Task: estimate the r2SCAN with HSE06 band edges + a polaron self-interaction correction result for Er on Hf's site in HfO2 [Pca21] (in the growth that favours it most, with chemical potentials relative to the elements of -8.14 eV for Er and -9.15 eV for Hf) (remark: the guest's 4f shell is frozen; not checked against measurements).
Answer: energy of formation for net charge 0 with the electron chemical potential at the VBM 1.82 eV

Q: What does transition-state theory on optB88-vdW//r2SCAN+rVV10 give for MoO2Cl2 adsorbed on a full inhibitor layer of butanal (bound by butanal → C4H7O* + ½ H2; 5.9 per nm²) on bare (110) face of molybdenum (cell footprint 1.54 nm², gas pressure set to 10 Pa) (remark: not checked against measurements; it binds more strongly between the inhibitors; the adsorbed precursor is ionized, so this holds only at about one per cell; with estimated vibrations)?
A: The log10 of the equilibrium site occupancy (fraction of sites) by the intact molecule at 400 °C, neglecting reactions is -7.6.

Q: What does r2SCAN+rVV10 give for a substrate-free ZrO2 film 8 cation layers thick, cut parallel to the (100) plane of the tetragonal P42/nmc crystal (reference cell for hkl: 3.6 × 3.6 × 5.2 Å, O → NH substitutions per face: 1 per 37 Å²) (remark: not checked against measurements; it may have no barrier to the lower form; only metastable)?
A: The vertical distance from cation layer 1 to cation layer 2, counted from the surface and averaged over the upper and lower faces is 1.512 Å, the vertical distance from cation layer 2 to cation layer 3, counted from the surface and averaged over the upper and lower faces is 1.897 Å, the vertical distance from cation layer 3 to cation layer 4, counted from the surface and averaged over the upper and lower faces is 1.796 Å and the vertical distance from cation layer 4 to cation layer 5, counted from the surface and averaged over the upper and lower faces is 1.790 Å.

Q: What does HSE give for a Si dangling bond (backed by two O and one Si) with added H near the interface of SiO2 on Si(110) (1.4 Å into the amorphous SiO2 from interface 1) (remark: one site in one model; a lower structure may be missing; this method missed its lab check)?
A: The binding energy (positive = bound) relative to interstitial H located 7.7 Å into the Si, with the Fermi level at the Si valence band maximum is 1.80 eV, the H binding energy referenced to an interstitial site 7.7 Å inside the Si (Fermi level at the center of the Si bandgap, positive if favorable) is 2.93 eV and the H binding energy referenced to an interstitial site 7.7 Å inside the Si (Fermi energy at the CBM of Si, positive if favorable) is 2.87 eV.

Q: What does r2SCAN-D4//ωB97X-D3(BJ) give for the gas-phase dissociative ionization e⁻ + TiCl3(OtBu) → TiCl3⁺ + OtBu + 2 e⁻ (remark: not checked against measurements)?
A: The 0 K thermochemical threshold energy is 13.03 eV.

Task: estimate the HSE06 + transition-state theory with a kT/h prefactor result for near-interface V_O, monoclinic ZrO2(001) on amorphous SiO2 (0.2 Å into the monoclinic ZrO2 from interface 1, total charge +1, reaction: H in the O vacancy → the vacancy + H on a nearby anion) (remark: one path at one site in one model; a route with other bond changes is lower; not checked against measurements).
Answer: common logarithm of the forward rate coefficient in s⁻¹, with zero-point correction, at 125 °C -16.9, common logarithm of the forward rate coefficient in s⁻¹, with zero-point correction, at 400 °C -4.5, log10(k_reverse [s⁻¹]) at 125 °C, incl. ZPE 6.7 and log10(k_reverse [s⁻¹]) at 400 °C, incl. ZPE 9.5

Task: estimate the r²SCAN result for an H atom (neighbours Ga at 1.65 Å (which has 4 O), In at 1.96 Å (5 O); nearest O at 2.48 and 2.50 Å) at interstitial H (charge -1; as H on metal; nearest metals Ga at 1.6 Å, In at 2.0 Å, Ga at 2.9 Å, Ga at 3.1 Å and Ga at 3.1 Å) in amorphous InGaZnO4 of low density (5.24 g/cm³) (remark: such values missed their lab check, which had only other elements; a learned potential made the glass; usually not the lowest form at this charge).
Answer: C_Q(²H) 0.080 MHz and electric field gradient asymmetry parameter 0.11

Q: What does r2SCAN with half a core hole give for an O atom (of a hydroxyl; neighbours Ga at 2.01 Å (which has 5 O), Ga at 2.07 Å (5 O); H at 0.974 Å; 0.97 Å from the defect) at interstitial H (charge +1; as a hydroxyl; nearest metals Ga at 2.5 Å, Ga at 2.6 Å, Ga at 2.6 Å, Ga at 3.2 Å and Ga at 3.3 Å) in Ga2O3 in the amorphous state (convolved with a 1 eV broadening function, energies calibrated on the observed peak of ZnO) (remark: such values missed their lab check; a learned potential made the glass)?
A: The E_onset (O K-edge, σ = 0.25 Mb) is 534.02 eV, the normalized first moment of the O K-edge XAS spectrum over 528–548 eV is 540.06 eV, the O K-edge NEXAFS peak position (1st of 4) is 536.2 eV, the O K-edge absorption peak energy (2nd of 4 peaks) is 537.8 eV, the energy of the 3rd of 4 absorption maxima at the oxygen K edge is 543.8 eV and the O K-edge XAS peak position (4th of 4 peaks) is 546.4 eV.

Q: What does transition-state theory on HSE06-D3(BJ)//r2SCAN+rVV10 give for Mo(C6H6)2 adsorbed on a full inhibitor layer of (dimethylamino)trimethylsilane (bound by SiMe3(NMe2) + H* → SiC3H9* + C2H7N; 2.7 per nm²), less one molecule per cell, on amorphous Al2O3 with 7.2 OH/nm² (A = 1.11 nm² per cell) (remark: not checked against measurements; a structure isn't fully relaxed; one patch of a glass that a learned potential made; the slab has a lower form; with estimated vibrations)?
A: The Arrhenius activation energy for molecular desorption (250 °C) is 0.98 eV, the log10 of the molecular desorption rate constant in s⁻¹ at 150 °C is 4.8, the log10 of the molecular desorption rate constant in s⁻¹ at 250 °C is 7.0 and the log10 of the molecular desorption rate constant in s⁻¹ at 350 °C is 8.5.

Q: What does LDA give for indium and niobium co-doped o-HfO2 (Pbcn), dopant contents 12.5% In and 12.5% Nb of cation sites (0 GPa, Hf24In4Nb4O64 quasirandom supercell, single configuration) (remark: not checked against measurements)?
A: The pseudocubic short-axis length is 4.867 Å, the intermediate pseudocubic lattice parameter is 5.142 Å and the longest edge of the pseudocubic cell is 5.655 Å.

Task: estimate the ωB97M-V/SMD//B3LYP-D4 with no outer waters result for the aqueous conversion of [NbO(C2H4NO2)(OH)3]⁻ (distorted octahedral, singlet, ligand bound by 1 amine N and 1 carboxyl O) to [NbO2(C2H4NO2)(OH)]⁻ (trigonal bipyramidal, singlet, ligand bound by 1 amine N and 1 carboxyl O) (balanced by liquid water; ligand, in any protonation state: glycinate) (remark: not checked against measurements).
Answer: Gibbs energy change under standard-state conditions at 25 °C 15.7 kJ/mol

Q: What does DD-RSH-CAM give for interstitial Ti in GeSi3 [P-4m2] (an ordered alloy)?
A: The nearest-neighbour Ti–Si distance, charge state +2 is 2.51 Å, the nearest-neighbour Ti–Si distance, charge state +1 is 2.50 Å and the nearest-neighbour Ti–Si distance, charge state 0 is 2.47 Å.

Q: What does TASK give for an O vacancy with added 2 F near the interface of amorphous Al2O3 on amorphous InGaZnO4 (0.2 Å into the amorphous InGaZnO4 from interface 1) (remark: one site in one model; one charge is only metastable; the same calculation in HSE06 missed its lab check)?
A: The defect level (+1/0) above E_V of a-InGaZnO4 is -0.15 eV.

Task: estimate the r2SCAN+rVV10 result for one N2 molecule in amorphous SiOCN with 11 at.% H (Si40O40N18C10H14 model) (most favorable site in one cell, center to nearest glass atom 2.93 Å before insertion, shortest contact after insertion 2.34 Å for N–H, no thermal motion) (remark: the glass is a bond-switching model; for the intact gas, which may also react with the glass).
Answer: total Bader charge of the molecule -0.01 e, bond length of the molecule 1.112 Å, displacement of the most displaced atom of the amorphous host 0.34 Å and strain energy stored in the glass 0.01 eV

Task: estimate the HSE result for an interstitial O2 molecule in amorphous In-Ga-Zn oxide (In:Ga:Zn = 2:3:1) (at a site beside a void where it rests at charge 0 as a triplet O2 molecule, with O bonded to no metal, and O bonded to no metal) (remark: a learned potential made the glass; not checked against measurements, and a related check on crystals missed; one site in one model).
Answer: correlation energy U including structural relaxation -0.03 eV

Q: What does HSE give for a zirconium-for-silicon substitution (Zr_Si) in α-quartz silicon(IV) oxide (charge -1, spin 1/2, about C2 symmetry, nucleus: Si with 4 O at 1.58 to 1.63 Å, 3.21 Å from the atom with the most spin, mean of 2 alike) (remark: a lower, rearranged state exists)?
A: The net spin within the atom's Voronoi cell is 0.007 electrons and the integrated d spin density inside the atomic PAW sphere is 0.001 electrons.